Task: estimate the r2SCAN result for an In atom (bonded to 5 O; 3.45 Å from the defect) at an O vacancy holding two H (charge 0; as two H on metals; the missing O was bonded to 3 In; nearest metals In at 1.7 Å, In at 2.3 Å, In at 2.3 Å, In at 3.1 Å and In at 3.6 Å) in amorphous indium gallium zinc oxide with an atomic ratio of In:Ga:Zn = 10:1:1 (remark: not checked against measurements; a learned potential made the glass; with the core hole its sign may differ).
Answer: In 1s BE shift (initial state only) vs. mean In BE of the defect-free film 0.26 eV and defect-induced initial-state shift in the In 1s binding energy of the same atom 0.18 eV

Q: What does r2SCAN give for an In atom (bonded to 5 O; 2.59 Å from the defect) at interstitial H (charge +1; as a hydroxyl; nearest metals In at 2.6 Å, In at 2.6 Å, Ga at 2.8 Å, In at 2.8 Å and In at 3.2 Å) in amorphous In-Ga oxide (In:Ga = 3:1) (remark: not checked against measurements; a learned potential made the glass; includes a lasting rearrangement of the glass; without the cell's charged background, about 0.2 eV higher per unit of positive charge; with the core hole its sign may differ)?
A: The In 1s BE shift (initial state only) vs. mean In BE of the defect-free film is 0.24 eV and the defect-induced initial-state shift in the In 1s binding energy of the same atom is 0.03 eV.

Task: estimate the r2SCAN result for an In atom (with a share of the trapped electrons; neighbours O at 2.13, 2.16, 2.16, 2.29 and 2.30 Å; nearest metal Zn at 2.89 Å; 2.92 Å from the defect) at an O vacancy holding one H (charge -1; as H on metal; the missing O was bonded to 2 In and 2 Ga; nearest metals In at 2.0 Å, In at 2.3 Å, Ga at 2.3 Å, Ga at 2.3 Å and In at 2.9 Å) in amorphous indium gallium zinc oxide with an atomic ratio of In:Ga:Zn = 3:2:1 (remark: not checked against measurements; a learned potential made the glass; it may ionize in a larger cell; metals trap two of the electrons, and in HSE06 such forms are almost never as stable as charge +1; without the cell's charged background, about 0.2 eV higher per unit of positive charge; with the core hole its sign may differ).
Answer: In 1s BE shift (initial state only) vs. mean In BE of the defect-free film -0.10 eV and defect-induced initial-state shift in the In 1s binding energy of the same atom -0.40 eV

Task: estimate the r2SCAN result for an In atom (bonded to 5 O; 3.32 Å from the defect) at interstitial H (charge +1; as a hydroxyl; nearest metals In at 2.7 Å, In at 2.7 Å, In at 2.8 Å, In at 3.1 Å and In at 3.3 Å) in In2O3 (amorphous) (remark: not checked against measurements; a learned potential made the glass; includes a lasting rearrangement of the glass; without the cell's charged background, about 0.2 eV higher per unit of positive charge; with the core hole its sign may differ).
Answer: In 1s BE shift (initial state only) vs. mean In BE of the defect-free film -0.16 eV and defect-induced initial-state shift in the In 1s binding energy of the same atom -0.19 eV

Q: What does r2SCAN give for an In atom (bonded to 5 O; 3.68 Å from the defect) at an O vacancy holding two H (charge 0; as two H on metals; the missing O was bonded to 4 In; nearest metals In at 1.9 Å, In at 2.2 Å, In at 2.4 Å, In at 2.4 Å and Ga at 3.4 Å) in amorphous indium gallium zinc oxide with an atomic ratio of In:Ga:Zn = 3:1:2 (remark: not checked against measurements; a learned potential made the glass; with the core hole its sign may differ)?
A: The In 1s BE shift (initial state only) vs. mean In BE of the defect-free film is 0.28 eV and the defect-induced initial-state shift in the In 1s binding energy of the same atom is 0.03 eV.

Task: estimate the r2SCAN result for an In atom (bonded to 5 O; 2.81 Å from the defect) at an O vacancy holding one H (charge -1; as H on metal; the missing O was bonded to 3 In and 1 Zn; nearest metals In at 2.1 Å, Zn at 2.3 Å, In at 2.5 Å, In at 2.8 Å and Ga at 3.0 Å) in InGaZnO4 (amorphous) (remark: not checked against measurements; a learned potential made the glass; it may ionize in a larger cell; metals trap two of the electrons, and in HSE06 such forms are almost never as stable as charge +1; includes a lasting rearrangement of the glass; without the cell's charged background, about 0.2 eV higher per unit of positive charge; with the core hole its sign may differ).
Answer: In 1s BE shift (initial state only) vs. mean In BE of the defect-free film 0.48 eV and defect-induced initial-state shift in the In 1s binding energy of the same atom 0.20 eV

Task: estimate the r2SCAN result for an In atom (bonded to 5 O; 3.98 Å from the defect) at an O vacancy holding two H (charge 0; as two H on metals; the missing O was bonded to 4 In; nearest metals In at 2.1 Å, In at 2.2 Å, In at 2.6 Å, In at 2.6 Å and In at 3.5 Å) in amorphous indium-gallium oxide (2:1 In:Ga) (remark: not checked against measurements; a learned potential made the glass; with the core hole its sign may differ).
Answer: In 1s BE shift (initial state only) vs. mean In BE of the defect-free film 0.21 eV and defect-induced initial-state shift in the In 1s binding energy of the same atom 0.28 eV

Q: What does r2SCAN give for an In atom (bonded to 5 O; 3.28 Å from the defect) at an O vacancy holding one H (charge +1; as H on metal; the missing O was bonded to 3 In and 1 Zn; nearest metals Zn at 2.0 Å, In at 2.1 Å, In at 2.2 Å, In at 2.7 Å and Zn at 2.8 Å) in amorphous In-Zn oxide (In:Zn = 1:3) (remark: not checked against measurements; a learned potential made the glass; without the cell's charged background, about 0.2 eV higher per unit of positive charge; with the core hole its sign may differ)?
A: The In 1s BE shift (initial state only) vs. mean In BE of the defect-free film is 0.31 eV and the defect-induced initial-state shift in the In 1s binding energy of the same atom is -0.01 eV.